{"formula": "Si4TaTi3", "sg": "Pmmm", "xc": "WC", "density of states N(E) averaged over approximately E_F ± 0.2 eV [states/eV per atom]": 0.571}
{"formula": "Nb2CSi", "sg": "Pmmn", "case": "on the lattice of Hf2CSi", "xc": "vdW-DF", "density of states N(E) averaged over approximately E_F ± 0.2 eV [states/eV per atom]": 0.566}
{"formula": "CuZr", "sg": "Pm-3m", "xc": "DFT-LDA", "density of states N(E) averaged over approximately E_F ± 0.2 eV [states/eV per atom]": 1.299}
{"formula": "In2NSb", "sg": "R3m", "xc": "DFT (PBE)", "density of states N(E) averaged over approximately E_F ± 0.2 eV [states/eV per atom]": 0.346, "isotropically averaged Drude plasma energy [eV]": 3.652, "bare in-plane plasma frequency ω_p,ab [eV]": 4.077, "product of resistivity and electron mean free path, averaged over directions [10⁻¹⁶ Ω m²]": 23.33, "ρ_0λ within the basal plane [10⁻¹⁶ Ω m²]": 19.66}
{"formula": "BC8 Sn", "xc": "DFT-LDA", "density of states N(E) averaged over approximately E_F ± 0.2 eV [states/eV per atom]": 0.309}
{"formula": "AgGa", "sg": "Cmmm", "case": "same cell size and shape as AgAl", "xc": "RPBE", "density of states N(E) averaged over approximately E_F ± 0.2 eV [states/eV per atom]": 0.267, "average v_F [10⁵ m/s]": 11.66}
{"formula": "MoSe2Te2Ti", "sg": "P3m1", "xc": "PBE+D3(BJ)", "remark": "doubtful", "density of states N(E) averaged over approximately E_F ± 0.2 eV [states/eV per atom]": 0.386}
{"formula": "AgPb3", "sg": "I4/mmm", "case": "(100) biaxial strain, ε = -1.5%", "xc": "DFT (PBEsol)", "density of states N(E) averaged over approximately E_F ± 0.2 eV [states/eV per atom]": 0.417, "average v_F [10⁵ m/s]": 9.713, "E_strained − E_unstrained [meV per atom]": 0.871, "mean in-plane normal stress in the tension-positive convention [GPa]": -0.320}
{"formula": "MoNb3W4", "sg": "Cmm2", "case": "under biaxial strain of +2% in the (001) plane, other dimensions fixed", "xc": "LAK", "density of states N(E) averaged over approximately E_F ± 0.2 eV [states/eV per atom]": 0.645}
{"formula": "Li2Br3", "sg": "R-3c", "case": "at 6 GPa", "xc": "r²SCAN+D4", "density of states N(E) averaged over approximately E_F ± 0.2 eV [states/eV per atom]": 0.864}
{"formula": "In2AlN2As", "sg": "Imm2", "case": "on the lattice of In2GaN2As", "xc": "SCAN", "density of states N(E) averaged over approximately E_F ± 0.2 eV [states/eV per atom]": 0.026}
{"formula": "Sc2YN3", "sg": "P-3m1", "case": "+0.5% biaxial strain in the (0001) plane", "xc": "DFT-LDA", "density of states N(E) averaged over approximately E_F ± 0.2 eV [states/eV per atom]": 0.030}